First-principles data

| Formula | Space group | Case | Method | Remark | Work function [eV] |
|---|---|---|---|---|---|
| rhombohedral InBi₂Se₄ | R3̄m | 2D form, 1L nanosheet | r2SCAN+D4+SOC | - | 4.7 |
| trigonal HfTa₃C₂As₂ | P3m1 | (112̄0) face, 5.0 Å thick film | rev-vdW-DF2 | - | 4.5 |
| Nb₂Pt₂SeS₃Te₄ | - | 2D form | PBEsol | doubtful | 4.5 |
| cubic MgYAuCu | F4̄3m | (110) face, 7.1 Å thick film | PBEsol | - | 3.4 |
| CaLaSi2 | Cmcm | (001) surface, 6.6 Å film | r2SCAN+D3(BJ) | - | 3.5 |
| monoclinic HfNb₅C₄ | C2/m | (100) face, 6.6 Å thick film | r²SCAN | - | 4.1 |
| rhombohedral Ge₃C | R3̄m | (112̄0) face, 9.1 Å thick film | r²SCAN | - | 4.6 |
| rhombohedral Ta₆V₇ | R3̄m | (101̄1) face, 12.8 Å thick film | HSEsol | - | 4.1 |
| hexagonal Pd₆Ge₂As | P6̄2m | (101̄0) face, 5.9 Å thick film | HSE06 | - | 4.5 |
| tetragonal AuCu | I4₁/amd | (100) face, 11.3 Å thick film | PBEsol | - | 4.8 |
| monoclinic ScPd₆Ga₂ | C2/m | (010) face, 9.0 Å thick film | PBEsol | - | 4.5 |
| Pd3Te2 | Ibam | (010) surface, 16.4 Å film | HSE12 | - | 4.8 |